DFT results

[r²SCAN] Ca3ZnSc3S8 (R-3m): ħω_p = 2.44 eV, Fermi velocity vF (rms) = 4.53 ×10⁵ m/s, product of resistivity and mean free path = 37.6 ×10⁻¹⁶ Ω m², ωp,min = 2.29 eV, largest principal plasma frequency = 2.51 eV, resistivity scaling figure of merit ρλ for the best axis = 36.3 ×10⁻¹⁶ Ω m²
[r²SCAN] LaPd₉Zn₃ (C2/m): ħω_p = 3.78 eV, Fermi velocity vF (rms) = 5.08 ×10⁵ m/s, product of resistivity and mean free path = 18.7 ×10⁻¹⁶ Ω m², ωp,min = 3.35 eV, largest principal plasma frequency = 4.20 eV, resistivity scaling figure of merit ρλ for the best axis = 14.8 ×10⁻¹⁶ Ω m²
[r²SCAN] ScZn4Ga2 (Cmmm): ħω_p = 5.84 eV, Fermi velocity vF (rms) = 8.49 ×10⁵ m/s, product of resistivity and mean free path = 12.9 ×10⁻¹⁶ Ω m², ωp,min = 5.73 eV, largest principal plasma frequency = 6.01 eV, resistivity scaling figure of merit ρλ for the best axis = 12.0 ×10⁻¹⁶ Ω m²
[r²SCAN] Ga₅Ge (Cmmm): ħω_p = 10.64 eV, Fermi velocity vF (rms) = 14.9 ×10⁵ m/s, product of resistivity and mean free path = 6.80 ×10⁻¹⁶ Ω m², ωp,min = 10.48 eV, largest principal plasma frequency = 10.74 eV, resistivity scaling figure of merit ρλ for the best axis = 6.67 ×10⁻¹⁶ Ω m²
[r²SCAN] Ti₃VIr₂ (Pmmm): ħω_p = 4.00 eV, Fermi velocity vF (rms) = 3.86 ×10⁵ m/s, product of resistivity and mean free path = 13.0 ×10⁻¹⁶ Ω m², ωp,min = 2.90 eV, largest principal plasma frequency = 5.24 eV, resistivity scaling figure of merit ρλ for the best axis = 8.12 ×10⁻¹⁶ Ω m²
[r²SCAN] Ba₅AgAu (P2₁/m): ħω_p = 1.39 eV, Fermi velocity vF (rms) = 2.03 ×10⁵ m/s, product of resistivity and mean free path = 54.6 ×10⁻¹⁶ Ω m², ωp,min = 1.29 eV, largest principal plasma frequency = 1.50 eV, resistivity scaling figure of merit ρλ for the best axis = 46.6 ×10⁻¹⁶ Ω m²
[r²SCAN] Chevrel-phase LaMo₆Se₈: ħω_p = 0.94 eV, Fermi velocity vF (rms) = 1.16 ×10⁵ m/s, product of resistivity and mean free path = 72.4 ×10⁻¹⁶ Ω m², ωp,min = 0.80 eV, largest principal plasma frequency = 1.18 eV, resistivity scaling figure of merit ρλ for the best axis = 49.6 ×10⁻¹⁶ Ω m²
[r2SCAN+rVV10] GeTaTe₄ (Cmc2₁): ħω_p = 2.10 eV, Fermi velocity vF (rms) = 3.04 ×10⁵ m/s, product of resistivity and mean free path = 37.4 ×10⁻¹⁶ Ω m², ωp,min = 1.59 eV, largest principal plasma frequency = 2.57 eV, resistivity scaling figure of merit ρλ for the best axis = 27.1 ×10⁻¹⁶ Ω m²
[r²SCAN] V₄MnRu₃ (P4/mmm): ħω_p = 4.83 eV, Fermi velocity vF (rms) = 3.72 ×10⁵ m/s, product of resistivity and mean free path = 8.48 ×10⁻¹⁶ Ω m², ωp,min = 3.94 eV, largest principal plasma frequency = 5.21 eV, resistivity scaling figure of merit ρλ for the best axis = 7.18 ×10⁻¹⁶ Ω m²
[r²SCAN] Ru2ZnAl3 (P4/mmm): ħω_p = 5.07 eV, Fermi velocity vF (rms) = 7.59 ×10⁵ m/s, product of resistivity and mean free path = 14.9 ×10⁻¹⁶ Ω m², ωp,min = 4.11 eV, largest principal plasma frequency = 5.49 eV, resistivity scaling figure of merit ρλ for the best axis = 12.8 ×10⁻¹⁶ Ω m²
[r²SCAN] HgCd4O5 (C2/m): ħω_p = 0.91 eV, Fermi velocity vF (rms) = 2.84 ×10⁵ m/s, product of resistivity and mean free path = 269 ×10⁻¹⁶ Ω m², ωp,min = 0.90 eV, largest principal plasma frequency = 0.94 eV, resistivity scaling figure of merit ρλ for the best axis = 234 ×10⁻¹⁶ Ω m²
[r²SCAN] TiTaAu (P4/nmm): ħω_p = 4.40 eV, Fermi velocity vF (rms) = 3.86 ×10⁵ m/s, product of resistivity and mean free path = 10.1 ×10⁻¹⁶ Ω m², ωp,min = 3.41 eV, largest principal plasma frequency = 4.81 eV, resistivity scaling figure of merit ρλ for the best axis = 8.31 ×10⁻¹⁶ Ω m²